## Sr2Ru2GeN in Immm
r2SCAN results
modulus of rigidity (G): 37.0 GPa
E: 97.9 GPa
Poisson coefficient: 0.32
density: 6.11 g/cm3
bulk modulus under hydrostatic loading: 82.4 GPa
universal anisotropy index (5G_V/GR + KV/KR − 6): 2.8

## BaCuS3 in P2_1
r2SCAN+rVV10 results
modulus of rigidity (G): 15.4 GPa
E: 41.7 GPa
Poisson coefficient: 0.35
density: 4.11 g/cm3
bulk modulus under hydrostatic loading: 47.1 GPa
universal anisotropy index (5G_V/GR + KV/KR − 6): 0.74

## KMnTe2 in I-4m2
r2SCAN+rVV10 results
modulus of rigidity (G): 8.9 GPa
E: 23.9 GPa
Poisson coefficient: 0.35
density: 4.43 g/cm3
bulk modulus under hydrostatic loading: 25.9 GPa
universal anisotropy index (5G_V/GR + KV/KR − 6): 2.0

## Ni2AuSn2Sb2 in R-3m
r2SCAN results
modulus of rigidity (G): 29.0 GPa
E: 79.3 GPa
Poisson coefficient: 0.37
density: 9.32 g/cm3
bulk modulus under hydrostatic loading: 97.8 GPa
universal anisotropy index (5G_V/GR + KV/KR − 6): 1.4